Simulation summary

## SnGeSi2O8 (space group P2/m), neutral O vacancy (next to 2 Si), 48-atom cell, from the pure elements
MACE-MPA-0 (machine-learned potential) results
defect formation energy: 4.4 eV

## TaTi19Rh12 (space group I4/mmm, No. 139)
LDA results
density of states within about 0.4 eV of the Fermi level: 0.892 states/eV per atom

## Ru2IrSi3(110) surface (space group P4/mmm, No. 123), d_slab = 10.4 Å
HSE06 results
theoretical band gap: 0.0 eV

## TaGe2 (space group P3_212, No. 153), W-for-Ta substitution (W_Ta), sublattice concentration 1/9
LDA results
remark: doubtful: it includes the strain energy of another functional's geometry
substitution energy: 1.1 eV

## Hf2NbGe2 (space group P4/mbm, No. 127)
HSE06 results
theoretical band gap: 0.0 eV

## PdAuIn2 (space group Fm-3m, No. 225)
MACE-MPA-0 (machine-learned potential) results
energy of formation: -0.3 eV per atom

## LaAlF6 (space group Fm-3m, No. 225)
PBEsol results
volume: 18 Å³ per atom

## BaSrCuGe(11-20) surface (space group R3m, No. 160), d_slab = 8.6 Å
optB88-vdW results
density of states within about 0.2 eV of the Fermi level: 0.736 states/eV per atom

## Ba2SrIn2AsP3 (space group Cm, No. 8)
r²SCAN results
volume: 29 Å³ per atom

## CdSeO4(100) surface (space group Pmn2_1, No. 31), d_slab = 6.6 Å
PBEsol results
ionization potential: 7.9 eV

## Na2TlAs (space group P21/m)
GW (G0W0 from r2SCAN) results
theoretical widest gap near the Fermi level: 0.579 eV
theoretical gap between filled and empty levels: 0.579 eV

## ZrMoSi(010) surface (space group Pnma, No. 62), d_slab = 7.0 Å
mBEEF results
theoretical band gap: 0.0 eV

## MnCu3Al6 (space group P3m1)
HSE12s results
density of states within about 0.2 eV of the Fermi level: 0.244 states/eV per atom
spin polarisation near the Fermi level: -9.17 %
largest spin moment on one atom: 3.666 μB

## V5Mn6Si (space group Cmmm)
r²SCAN results
remark: doubtful
net moment: 0.4 μB per atom

## PbBiO2Cl(110) surface (space group Cmcm, No. 63), d_slab = 15.3 Å
HSEsol results
ionization potential: 6.0 eV

## KCrS2 (space group R3m, No. 160), neutral interstitial K (K_i), 28 atoms per supercell
r2SCAN+rVV10 results
net spin moment of the cell: 22 μB
largest spin moment on one atom: 3.134 μB